Computed values

crystal  space group  case  method  calculated band gap [eV]
kesterite Ag2ZnSnTe4  -  (001) biaxial strain, ε∥ = +2.25%, ε⊥ = 0  evGW0@r2SCAN  0.7
Zr3MoIr2  Cmmm  -  PBEsol  0.0
CdZn5S6  R3m  -  vdW-DF2  1.1
Al3BN2P2  P-4m2  +1.6% biaxial strain in the (001) plane  optB88-vdW  0.8
CaLaRu2Sn2  P4mm  +4.5% isotropic strain within the (001) plane  LDA  0.0
hexagonal BaBr2  P-62m  +1.5% uniaxial deformation along [1-100]  PBEsol  3.6
YAuP2  I-4m2  -  HSE06  0.0
Al4Te4BrClI2  P1  -  HSE06+D3(BJ)  2.6
ZrPt2Cu  I4/mmm  -  HISS  0.0
MgAg2GeS4  P-42m  on the lattice of MgAg2SnS4  MVS  1.3
Sc6Ga2N  Fm-3m  +0.5% isotropic strain within the (001) plane  HSE06  0.0
In2SSe2  Imm2  -  WC  0.6